cubic TiC (titanium monocarbide) (Fm$\bar{3}$m), Si-for-Ti substitution by r²SCAN (remark: not checked against measurements) => dissolution energy of Si with elemental bulk Si and Ti as reference states 4.49 eV
isolated Na atom dissolved interstitially in a-C:H (H atomic fraction 36%), charge +1, Fermi level at the gap centre, ⟨lowest-energy site⟩ averaged over the simulation cells by r²SCAN (remark: not checked against measurements; the glass is a bond-switching model) => solution energy relative to bulk Na 0.08 eV, insertion energy relative to an isolated Na atom -0.99 eV